crystal; symmetry; system; functional; remark; formation energy change ΔE_form at the VBM for defect charge +2 and a +1.5% hydrostatic change in cell volume [meV]
monoclinic zirconia; P21/c, No. 14; yttrium at the zirconium position neighboring carbon at the oxygen position, most stable geometry for each charge state; DFT-HSE06; "the supercell may bias an open shell's anisotropy; a charge isn't stable at this strain; not checked against measurements"; -106